| Crystal | Space group | Method | Energy separation between the two highest valence bands [eV] |
|---|---|---|---|
| TaCl₄F | #82 | r2SCAN+rVV10 | 0.00 |
| C₁₆H₁₂N₆O₂ | #14 | r2SCAN+rVV10 | 0.00 |
| LaYO₃ | #11 | DFT-r2SCAN | 0.01 |
| C₂H₆O₂N₄ | #14 | r2SCAN+rVV10 | 0.00 |
| Ba₄GeBr₄ | #12 | r2SCAN+rVV10 | 0.17 |
| KAcSiS₄ | #11 | r2SCAN+rVV10 | 0.21 |
| CaRhIO₆ | #163 | DFT-r2SCAN | 0.00 |
| Rb3AuBr6 | Immm | r2SCAN+rVV10 | 0.00 |
| BaSbO(BO₃) | #62 | DFT-r2SCAN | 0.00 |
| C₄H₁₁N₉O₈ | #2 | r2SCAN+rVV10 | 0.07 |
| AgInTeSe | Cc | r2SCAN+rVV10 | 0.08 |
| Li₂PbThCl₈ | #2 | r2SCAN+rVV10 | 0.35 |